First-principles data

Within r2SCAN+rVV10, HfI4 adsorbed on a full inhibitor layer of butanethiol (bound by BuSH → C4H9* + S* + ½ H2; 2.7 per nm²) on clean W(110) (1.48 nm² cell) (remark: not checked against measurements) is found to have a molecular adsorption energy (negative if bound) of -0.72 eV.